Calculated properties

r2SCAN+rVV10 predicts that the reaction Si-O + HF → Si-F + H-O of one molecule with one Si-O bond in amorphous Si2N2O (at one 1.64 Å bond picked as typical, with the attacked Si bonded to 1 O and 3 N, and the leaving O to 2 Si at an angle of 114° to the bond) (remark: a learned potential made the glass) has a zero-point correction to the energy of the molecule beside the bond before it reacts (relative to the free gas and the empty glass) of 0.08 eV.

r2SCAN+rVV10 predicts that the reaction Si-N + H2 → Si-H + H-N of one molecule with one Si-N bond in SiOCN glass (H atomic fraction 11%, model stoichiometry Si₄₀O₄₀N₁₈C₁₀H₁₄) (at one 1.71 Å bond picked as typical, with the attacked Si bonded to 1 O and 3 N, and the leaving N to 3 Si at angles of 117° and 135° to the bond) (remark: the glass is a bond-switching model) has a zero-point correction to the energy of the molecule beside the bond before it reacts (relative to the free gas and the empty glass) of 0.20 eV.

r2SCAN+rVV10 gives the reaction Si-O + HBr → Si-Br + H-O of one molecule with one Si-O bond in phosphosilicate glass with one P to eight Si (modelled as Si32P4O74) (at one 1.61 Å bond picked as typical, with the attacked Si bonded to 4 O, and the leaving O to 2 Si at an angle of 158° to the bond) (remark: the glass is a bond-switching model) a zero-point correction to the energy of the molecule beside the bond before it reacts (relative to the free gas and the empty glass) of 0.06 eV, a zero-point correction to the transition-state energy (relative to the free gas and the empty glass) of 0.11 eV and a zero-point correction to the reaction energy (from the free gas and the empty glass) of 0.14 eV.

r2SCAN+rVV10 gives the reaction Si-N + H2O → Si-OH + H-N of one molecule with one Si-N bond in SiN:H (amorphous, H content 20 at.%, model Si₄₄N₆₂H₂₆) (at one 1.79 Å bond picked for a low transition state and for a low product, with the attacked Si bonded to 1 H and 3 N, and the leaving N to 1 H and 2 Si at angles of 109° and 136° to the bond) (remark: the glass is a bond-switching model; includes a lasting rearrangement of the glass) a zero-point correction to the energy of the molecule beside the bond before it reacts (relative to the free gas and the empty glass) of 0.10 eV, a zero-point correction to the transition-state energy (relative to the free gas and the empty glass) of 0.03 eV and a zero-point correction to the reaction energy (from the free gas and the empty glass) of 0.15 eV.

r2SCAN+rVV10 gives the reaction Si-CH3 + HF → Si-F + CH4 of one molecule with one Si-CH3 bond in a-SiC:H with 42 at.% H (modeled as Si₄₀C₄₄H₆₀) (at one 1.86 Å bond picked as typical, with the attacked Si bonded to 4 C, and the leaving C to 3 H and 1 Si at angles of 107°, 113° and 114° to the bond) (remark: the glass is a bond-switching model) a zero-point correction to the energy of the molecule beside the bond before it reacts (relative to the free gas and the empty glass) of 0.07 eV and a zero-point correction to the reaction energy (from the free gas and the empty glass, with the by-product removed to the gas) of 0.04 eV.

r2SCAN+rVV10 gives the reaction B-O + HF → B-F + H-O of one molecule with one B-O bond in borophosphosilicate glass with three B and two P to 14 Si (modelled as Si28B6P4O75) (at one 1.36 Å bond picked as typical, with the attacked B bonded to 3 O, and the leaving O to 1 B and 1 Si at an angle of 127° to the bond) (remark: the glass is a bond-switching model) a zero-point correction to the energy of the molecule beside the bond before it reacts (relative to the free gas and the empty glass) of 0.07 eV.

r2SCAN+rVV10 gives the reaction Si-O + H2O → Si-OH + H-O of one molecule with one Si-O bond in porous low-k organosilicate glass (SiCOH) with two methyl groups per three Si atoms (simulated as Si₂₇C₁₈O₄₅H₅₄) (at one 1.63 Å bond picked for a low product, with the attacked Si bonded to 3 O and 1 C, and the leaving O to 2 Si at an angle of 160° to the bond) (remark: the glass is a bond-switching model) a zero-point correction to the energy of the molecule beside the bond before it reacts (relative to the free gas and the empty glass) of 0.07 eV and a zero-point correction to the reaction energy (from the free gas and the empty glass) of 0.11 eV.

r2SCAN+rVV10 gives the reaction Si-OH + HCl → Si-Cl + H2O of one molecule with one Si-OH bond in amorphous SiO2 with one OH group to six Si (modelled as Si36O75H6) (at one 1.62 Å bond picked for a low product, with the attacked Si bonded to 4 O, and the leaving O to 1 H and 1 Si at an angle of 124° to the bond) (remark: the glass is a bond-switching model) a zero-point correction to the energy of the molecule beside the bond before it reacts (relative to the free gas and the empty glass) of 0.07 eV, a zero-point correction to the transition-state energy (relative to the free gas and the empty glass) of 0.13 eV and a zero-point correction to the reaction energy (from the free gas and the empty glass, with the by-product removed to the gas) of 0.05 eV.

r2SCAN+rVV10 predicts that the reaction Si-O + NH3 → Si-NH2 + H-O of one molecule with one Si-O bond in vitreous Si₄O₅N₂ (at one 1.67 Å bond picked for a low transition state and for a low product, with the attacked Si bonded to 3 O and 1 N, and the leaving O to 2 Si at an angle of 91° to the bond) (remark: a learned potential made the glass; other bonds change too; the molecule is no longer intact at the start) has a zero-point correction to the energy of the molecule beside the bond before it reacts (relative to the free gas and the empty glass) of 0.17 eV.

r2SCAN+rVV10 gives the reaction Si-C + H2O → Si-OH + H-C of one molecule with one Si-C bond in amorphous silicon oxycarbide with 9% C and no H (modelled as Si42C10O64) (at one 1.89 Å bond picked as typical, with the attacked Si bonded to 3 O and 1 C, and the leaving C to 4 Si at angles of 107°, 114° and 117° to the bond) (remark: the glass is a bond-switching model) a zero-point correction to the energy of the molecule beside the bond before it reacts (relative to the free gas and the empty glass) of 0.11 eV, a zero-point correction to the transition-state energy (relative to the free gas and the empty glass) of -0.01 eV and a zero-point correction to the reaction energy (from the free gas and the empty glass) of 0.15 eV.

r2SCAN+rVV10 predicts that the reaction Si-O + H2 → Si-H + H-O of one molecule with one Si-O bond in organosilicate glass (SiCOH) with 25% of its bridges as Si-CH₂-Si (Si₃₂C₁₆O₄₈H₃₂ model) (at one 1.63 Å bond picked as typical, with the attacked Si bonded to 4 O, and the leaving O to 2 Si at an angle of 128° to the bond) (remark: the glass is a bond-switching model) has a zero-point correction to the energy of the molecule beside the bond before it reacts (relative to the free gas and the empty glass) of 0.02 eV, a zero-point correction to the transition-state energy (relative to the free gas and the empty glass) of 0.11 eV and a zero-point correction to the reaction energy (from the free gas and the empty glass) of 0.25 eV.

r2SCAN+rVV10 gives the reaction Si-O + HF → Si-F + H-O of one molecule with one Si-O bond in vitreous SiO₂ (at one 1.62 Å bond picked as typical, with the attacked Si bonded to 4 O, and the leaving O to 2 Si at an angle of 128° to the bond) (remark: a learned potential made the glass) a zero-point correction to the energy of the molecule beside the bond before it reacts (relative to the free gas and the empty glass) of 0.07 eV, a zero-point correction to the transition-state energy (relative to the free gas and the empty glass) of -0.01 eV and a zero-point correction to the reaction energy (from the free gas and the empty glass) of 0.10 eV.

r2SCAN+rVV10 gives the reaction Si-H + HF → Si-F + H2 of one molecule with one Si-H bond in amorphous SiCN:H with a hydrogen content of 39 at.% (simulation cell Si₃₆N₂₂C₂₈H₅₄) (at one 1.5 Å bond picked for a low product, with the attacked Si bonded to 1 H, 2 N and 1 C, and the leaving H to 1 Si) (remark: the glass is a bond-switching model) a zero-point correction to the energy of the molecule beside the bond before it reacts (relative to the free gas and the empty glass) of 0.05 eV, a zero-point correction to the transition-state energy (relative to the free gas and the empty glass) of -0.02 eV and a zero-point correction to the reaction energy (from the free gas and the empty glass, with the by-product removed to the gas) of -0.14 eV.

r2SCAN+rVV10 gives the reaction Si-H + HF → Si-F + H2 of one molecule with one Si-H bond in hydrogenated amorphous silicon carbonitride (SiCN:H) with 21% H (modelled as Si46N32C26H28) (at one 1.49 Å bond picked as typical, with the attacked Si bonded to H at 1.49, N at 1.80, C at 1.88 and C at 1.96 Å, and the leaving H to 1 Si) (remark: the glass is a bond-switching model; this glass's gap and easiest reactions may be those of defects) a zero-point correction to the energy of the molecule beside the bond before it reacts (relative to the free gas and the empty glass) of 0.04 eV, a zero-point correction to the transition-state energy (relative to the free gas and the empty glass) of -0.01 eV and a zero-point correction to the reaction energy (from the free gas and the empty glass, with the by-product removed to the gas) of -0.14 eV.

r2SCAN+rVV10 predicts that the reaction Si-F + HBr → Si-Br + HF of one molecule with one Si-F bond in fluorosilicate glass (SiOF) with 7 atomic percent fluorine (model composition Si₃₆F₈O₆₈) (at one 1.59 Å bond picked for a low transition state, with the attacked Si bonded to 1 F and 3 O, and the leaving F to 1 Si) (remark: the glass is a bond-switching model) has a zero-point correction to the energy of the molecule beside the bond before it reacts (relative to the free gas and the empty glass) of 0.04 eV, a zero-point correction to the transition-state energy (relative to the free gas and the empty glass) of 0.02 eV and a zero-point correction to the reaction energy (from the free gas and the empty glass, with the by-product removed to the gas) of 0.04 eV.

r2SCAN+rVV10 predicts that the reaction Si-H + H2 → Si-H + H2 of one molecule with one Si-H bond in hydrogenated a-Si containing 10 atomic percent hydrogen (represented by H₁₂Si₁₀₈) (at one 1.49 Å bond picked for a low transition state, with the attacked Si bonded to 2 H and 2 Si, and the leaving H to 1 Si) (remark: a learned potential made the glass; some cells of the glass have a lower form) has a zero-point correction to the energy of the molecule beside the bond before it reacts (relative to the free gas and the empty glass) of 0.03 eV.

r2SCAN+rVV10 gives the reaction Zr-O + H2O → Zr-OH + H-O of one molecule with one Zr-O bond in vitreous ZrSiO₄ (at one 2.12 Å bond picked as typical, with the attacked Zr bonded to 7 O, and the leaving O to 3 Zr at angles of 109° and 132° to the bond) (remark: a learned potential made the glass; other bonds change too; includes a lasting rearrangement of the glass) a zero-point correction to the energy of the molecule beside the bond before it reacts (relative to the free gas and the empty glass) of 0.12 eV.

r2SCAN+rVV10 predicts that the reaction Si-O + HF → Si-F + H-O of one molecule with one Si-O bond in vitreous Zn₂SiO₄ (at one 1.6 Å bond picked for a low transition state, with the attacked Si bonded to 4 O, and the leaving O to 1 Si and 1 Zn at an angle of 109° to the bond) (remark: a learned potential made the glass; other bonds change too; the molecule is no longer intact at the start) has a zero-point correction to the energy of the molecule beside the bond before it reacts (relative to the free gas and the empty glass) of 0.08 eV.